DFT results

crystal & space group & case & method & remark & result \\
\hline
Mo & Im-3m & F-S pair (F off-centre on a vacant Mo site and S on Mo's site), 108-site supercell & PBEsol on rescaled r²SCAN geometries & the same calculation in r2SCAN missed its lab check on indium's pairs in Cu and Ag; may include binding to the vacancy beside F; the two sharing one site, which wasn't tried, may be lower & binding energy E$_b$ in the most energetically favorable arrangement identified (positive values indicate attraction) 1.109 eV \\
hexagonal Ru & P6$_3$/mmc & Ti-Cl complex (substitutional Ti and off-center substitutional Cl on two Ru sites), separated by 3.71 Å, their lattice sites by 4.27 Å, 3 host atoms adjacent to both, 3 Ru around Cl, 96-site supercell & RPBE on rescaled r²SCAN geometries & the same calculation in r2SCAN missed its lab check on indium's pairs in Cu and Ag; may include binding to the vacancy beside Cl & binding energy E$_b$ (positive values indicate an attractive interaction) -0.030 eV \\